Simulation summary

crystal; symmetry; case; functional; remark; result
IGZO; P2/m; Si substituting for Ga paired with F at an interstitial site, Ga and Zn ordered in rows, charge +1, spin 1/2, about C1 symmetry, nucleus: Si with 4 O at 1.64 to 1.68 Å, part of the defect, 4.23 Å from the atom with the most spin; DD-PBE0 on HSE06 geometries; "a lower, rearranged state exists; the isotropic part lacks core polarization"; "isotropic HFCC of ²⁹Si 0.30 MHz; anisotropic HF interaction constant b for ²⁹Si (defined by A∥ = a + 2b) -0.15 MHz"
alpha-quartz silica; P3221; C substituting for Si paired with Zr substituting for Si, charge 0, atom: C with 4 O at 1.36 to 1.41 Å, part of the defect; r2SCAN ΔSCF; such values missed their lab check; "C 1s XPS chemical shift vs. C on the Si site (q = 0) -0.58 eV; initial-state term of ΔE_B(C 1s) (reference: C on the Si site, defect charge 0) -0.48 eV; core-hole screening contribution to the C 1s binding-energy shift with respect to substitutional C_Si with charge 0 -0.10 eV"